Simulation summary

According to HISS, a (010) slab of MgSiPAs [#9] (16.5 Å thin film) has a valence band maximum below the vacuum level of 6.03 eV.